Simulation summary

DFT-r2SCAN gives Al on Ga's site with added H near the interface of amorphous HfO2 on amorphous InGaZnO4 (6.4 Å into the amorphous InGaZnO4 from interface 1) (remark: one site in one model; not checked against measurements) a binding energy (positive if bound) relative to interstitial H 5.8 Å into the amorphous InGaZnO4 (Fermi level at the VBM of amorphous InGaZnO4) of -0.40 eV, a binding energy (positive if bound) relative to interstitial H 5.8 Å into the amorphous InGaZnO4 (Fermi level at mid-gap of amorphous InGaZnO4) of -0.40 eV and a binding energy (positive if bound) relative to interstitial H 5.8 Å into the amorphous InGaZnO4 (Fermi level at the CBM of amorphous InGaZnO4) of -0.40 eV.